DFT results

r²SCAN run on CuCaN (100) (P4_2/mmc, No. 131) finished: surface energy γ = 1.41 J m-2
r²SCAN run on AlFeCdCaO5 (P2_12_12_1, No. 19) finished: rigidity modulus = 64 GPa, modulus of elasticity in tension = 169 GPa